{"compound": "Hg₃SnCd₂Te₆", "space_group": "Cm", "system": "at 4 GPa", "method": "r2SCAN", "N(E) within ~0.4 eV of EF [states/eV per atom]": 0.287}
{"compound": "Al₆NiTi", "space_group": "C2", "system": "-2.4% uniaxial strain along [100]", "method": "LDA", "N(E) within ~0.4 eV of EF [states/eV per atom]": 0.404}
{"compound": "Nb₂TiPtS₈", "space_group": "P3m1", "method": "SG4", "N(E) within ~0.4 eV of EF [states/eV per atom]": 0.377}
{"compound": "Sn₂TiWTe₈", "space_group": "C2/m", "method": "WC", "N(E) within ~0.4 eV of EF [states/eV per atom]": 0.659}
{"compound": "Cd₂GeSe₄", "space_group": "Aem2", "method": "PBEsol", "remark": "doubtful: it relaxed to a cell whose proportions differ from the given one's by over 8%", "N(E) within ~0.4 eV of EF [states/eV per atom]": 0.096, "energy relative to the I4̄ ordering [meV/atom]": 59.63}
{"compound": "HfTiNb2Si8", "space_group": "P2", "method": "LDA", "N(E) within ~0.4 eV of EF [states/eV per atom]": 0.282}
{"compound": "HgCu₂GeTe₄", "space_group": "Ama2", "method": "HSE06", "N(E) within ~0.4 eV of EF [states/eV per atom]": 0.250}
{"compound": "Ta2Re2S7Te", "space_group": "P3m1", "method": "rev-vdW-DF2", "N(E) within ~0.4 eV of EF [states/eV per atom]": 0.665}
{"compound": "IrGe4", "space_group": "P3121", "system": "+2% uniaxial strain along [11-20], other dimensions held", "method": "vdW-DF-cx", "N(E) within ~0.4 eV of EF [states/eV per atom]": 0.232}
{"compound": "In₈IrCu₃", "space_group": "Pm3̄m", "method": "BEEF-vdW", "remark": "doubtful", "N(E) within ~0.4 eV of EF [states/eV per atom]": 0.397}
{"compound": "Al₄In₂N₃Sb₃", "space_group": "Cm", "method": "r2SCAN", "remark": "doubtful", "N(E) within ~0.4 eV of EF [states/eV per atom]": 0.128}
{"compound": "ZnAuAg3", "space_group": "Cm", "method": "r2SCAN", "N(E) within ~0.4 eV of EF [states/eV per atom]": 0.260}